DFT (PBEsol) gives orthorhombic ordered In$_{0.6}$Al$_{0.4}$As$_{0.8}$Sb$_{0.2}$ (Imm2) a ΔH$_{f}$ of -0.22 eV per atom. DFT (r2SCAN) gives BaMgPd2Zn (I-4m2) a V/N of 22.0 Å³/atom.